Ba4Mn3O12Th (#166) was studied in r²SCAN+U, where its Th 5f orbital occupancy per atom equals 0.8, its occupied Th 5f band center relative to the valence band maximum equals -1.67 eV, its O 2p orbital occupancy per atom equals 5.0 and its occupied O 2p band center relative to the valence band maximum equals -1.94 eV.
Within r²SCAN+rVV10, B2H10LiN2Na (#2) is found to have a B 2p orbital occupancy per atom of 2.4, an occupied B 2p band center relative to the valence band maximum of -2.80 eV, a N 2p orbital occupancy per atom of 4.3, an occupied N 2p band center relative to the valence band maximum of -3.96 eV, a H 1s orbital occupancy per atom of 0.8 and an occupied H 1s band center relative to the valence band maximum of -3.94 eV.
Within r²SCAN+rVV10, BrHgIn (#129) is found to have a volume per atom of 30.5 Å³ per atom.
Within r²SCAN, alpha-Ta5Si3 (I4/mcm) is found to have a ħω_p (intraband, unscreened) of 2.61 eV, a smallest principal Drude plasma energy ħω_p of 2.46 eV, a lowest plasmon energy of 21.44 eV, a solar absorptance of an opaque sample of 44 %, a visible transmittance T_vis at a film thickness of 10 nm of 20 % and a width of the hyperbolic frequency range of 0.00 eV.
BaAl2SnS6 (C2/c) was studied in r²SCAN+rVV10, where its splitting of the top two valence bands equals 0.00 eV.
Within HSE, AsBa2I (#166) is found to have a computed direct band gap of 1.81 eV, a computed Eg (with SOC) of 1.76 eV and a computed lowest direct energy gap with spin–orbit effects of 1.76 eV.
AsInLi2S4 (#74) was studied in r²SCAN, where its hole effective mass along the a axis equals 0.47 mₑ, its c-axis hole effective mass equals 0.82 mₑ and its hole effective mass along [010] equals 0.88 mₑ.
CsGdSe2TeZn (#63) was studied in r²SCAN+rVV10, where its energy above the convex hull equals 18 meV atom⁻¹, its cohesive energy equals 3.95 eV atom⁻¹, its mass density equals 5.32 g/cc and its energy of formation including the spin-orbit interaction equals -1.505 eV atom⁻¹.
Within r²SCAN, Ca2CoRhSn4 (#38) is found to have a D(EF) of 0.42 per eV per atom.
AsLa6P2S3 (#12) was studied in r²SCAN+rVV10, where its reflectance at 450 nm equals 28 %, its reflectance at 550 nm equals 23 %, its reflectance at 633 nm equals 14 % and its reflectance at 650 nm equals 12 %.
PdSc2Zn6 (#12) was studied in r²SCAN, where its ħω_p (intraband, unscreened) equals 4.08 eV, its smallest principal Drude plasma energy ħω_p equals 3.48 eV, its lowest plasmon energy equals 12.64 eV, its localized surface plasmon resonance quality factor −ε1/ε2 at 633 nm equals 0.41, its solar absorptance of an opaque sample equals 36 % and its visible transmittance T_vis at a film thickness of 10 nm equals 28 %.
Cl6PaSr (#12) was studied in r²SCAN+rVV10, where its CB effective mass mn* within the layers equals 5.8 mₑ, its electron effective mass mn* (density of states) equals 6.8 mₑ, its conduction band effective density of states Nc at room temperature equals 4.5e+20 cm^-3, its splitting between the lowest CB and the next like-spin CB equals 0.02 eV, its spin splitting between the conduction band edges equals 0.43 eV and its valence-band density-of-states effective mass equals 21 mₑ.
Within r²SCAN+rVV10, C16H21N3 (#9) is found to have a hole effective mass along [010] of 50 mₑ.
Within r²SCAN+rVV10 shifted to the HSE06 gap, Tl2AuAsBr6 (P1) is found to have a RI at 589 nm (vibration direction 33° from b) of 2.47, a RI at 589 nm (vibration direction 59° from b) of 2.54 and a refractive index at 589 nm in a direction 25° from the a axis of 2.64.
Remeika phase Co4La3Sn13 was studied in r²SCAN, where its real part of the dielectric function at 633 nm equals 3.8 and its optical dielectric constant (imaginary part, 633 nm) equals 33.
CdCr2O6Sn (#146) was studied in r²SCAN+U shifted to the HSE06 gap, where its refractive index at 589 nm (E ⊥ c) equals 2.20 and its index of refraction along c at a wavelength of 589 nm equals 2.16.
Within r²SCAN+U shifted to the HSE06 gap, Cr2FeInO8 (#12) is found to have a computed E_onset − Eg of 0.04 eV, a direct absorption onset at α = 10 μm⁻¹ of 1.09 eV, a direct absorption coefficient at 589 nm of 13 per μm and an ideal PCE at 0.5 μm absorber thickness (direct transitions only) of 30.8 %.
Within r²SCAN, BiCdF6 (#163) is found to have a Vzz(Bi) of -5.66 ×10²¹ V/m², an asymmetry parameter of the electric field gradient at Bi of 0.02, a magnitude of the Bi quadrupole coupling constant of 57.8 MHz, a frequency of the uppermost Bi NQR line of 9.63 MHz, a Vzz(Cd) of -3.62 ×10²¹ V/m² and an asymmetry parameter of the electric field gradient at Cd of 0.03.
vanadium dioxide fluoride (VO2F) (#144) was studied in r²SCAN, where its ΔEf equals -2.63 eV atom⁻¹.
Cr3Ge2Zr (#194) was studied in r²SCAN, where its Zr 4d orbital occupancy per atom equals 3.1, its zirconium 4d band centre (filled states only, Fermi level at zero) equals -2.60 eV, its Cr 3d orbital occupancy per atom equals 5.1, its chromium 3d band centre (filled states only, Fermi level at zero) equals -2.48 eV, its Ge 4s orbital occupancy per atom equals 1.4 and its germanium 4s band centre (filled states only, Fermi level at zero) equals -9.68 eV.
Br2I4PtTl2 (#12) was studied in r²SCAN+rVV10, where its electron effective mass along the b axis equals 0.39 mₑ, its electron effective mass at 12° from the c axis equals 0.50 mₑ and its CB effective mass me* at 12° from the a* direction equals 0.54 mₑ.
Within r²SCAN, Na2SO3 (P-3) is found to have a valence-band hole effective mass within the ab plane of 6.8 mₑ and a c-axis hole effective mass of 3.7 mₑ.
Ba3Ce2O5Cl2 (I4/mmm) was studied in HSE, where its computed direct band gap equals 1.45 eV.
C17H13NO3 (#2) was studied in r²SCAN+rVV10, where its C 2p orbital occupancy per atom equals 2.7, its occupied C 2p band center relative to the valence band maximum equals -5.17 eV, its H 1s orbital occupancy per atom equals 0.7, its occupied H 1s band center relative to the valence band maximum equals -5.82 eV, its O 2p orbital occupancy per atom equals 4.3 and its occupied O 2p band center relative to the valence band maximum equals -4.76 eV.
As measured, AgCl (Fm-3m) has a smallest direct gap of 5.15 eV. rocksalt silver(I) chloride (#225) was studied in r²SCAN, where its computed direct band gap equals 3.56 eV.
Within HSE, S3Tl2Zr (#11) is found to have a computed band-gap energy of 1.42 eV.
Within r²SCAN, NiRh2S4 (Imma) is found to have a shortest Rh–S distance of 2.25 angstrom and a shortest Ni–S distance of 2.29 angstrom.
MnCoB2 (Pmc21) was studied in r²SCAN, where its ρλ product along the least favorable axis equals 17.9 ×10⁻¹⁶ Ω m² and its transport spin polarisation equals -4 %.
C15H22O (#4) was studied in r²SCAN+rVV10, where its elastic tensor component C44 equals 5.1 GPa, its elastic tensor component C55 equals 3.5 GPa, its elastic tensor component C66 equals 5.4 GPa, its elastic tensor component C15 equals 1.0 GPa, its elastic tensor component C25 equals -0.6 GPa and its elastic tensor component C35 equals -2.2 GPa.
Cl2Eu2O3Si (#87) was studied in r²SCAN, where its electron effective mass mn* (density of states) equals 0.33 mₑ, its conduction band effective density of states Nc at room temperature equals 4.7e+18 cm^-3, its splitting between the lowest CB and the next like-spin CB equals 0.66 eV, its spin splitting between the conduction band edges equals 0.40 eV, its valence-band density-of-states effective mass equals 34 mₑ and its effective density of states in the valence band at room temperature equals 5e+21 cm^-3.
AuSe4Sn3 (#139) was studied in r²SCAN+rVV10, where its shortest Au–Se distance equals 2.82 angstrom and its shortest Sn–Se distance equals 2.89 angstrom.
Within r²SCAN, Bi2Pd8Si (#12) is found to have a Pd 4d orbital occupancy per atom of 9.4, a palladium 4d band centre (filled states only, Fermi level at zero) of -2.91 eV, a Si 3p orbital occupancy per atom of 2.6, a silicon 3p band centre (filled states only, Fermi level at zero) of -4.39 eV, a Bi 6s orbital occupancy per atom of 1.7 and a bismuth 6s band centre (filled states only, Fermi level at zero) of -11.56 eV.